DFT results

formula & symmetry & system & functional & remark & surface energy [J/m2] \\
\hline
Zr3CoGe2(0 0 1) slab & Pnma & 10.4 Å slab & r2SCAN meta-GGA & - & 1.82 \\
SrTl3(1 1 1) slab & Pm-3m & 16.9 Å slab & optB88-vdW & doubtful: it includes the strain energy of another functional's geometry & 0.54 \\